First-principles data

We ran DFT-PBEsol on an In dopant on a Mg site (InMg) (site 3 of 5) in Mg5ZnO6 (Amm2) (1 in every 20 substituted) and found that its lattice constant a is 4.257 Å, its b lattice parameter is 3.520 Å, its lattice parameter c is 18.21 Å, its mean distance between the dopant and its 5 nearest neighbours is 2.148 Å and its relative change in mean atomic volume is 2.290 %. When As substituting for Sb in rhombohedral Sb (R-3m) (1 in 32) is calculated with r2SCAN+rVV10 (remark: doubtful), the electronic DOS in a window of about ±0.4 eV centered on the Fermi energy is 0.144 states/eV per atom.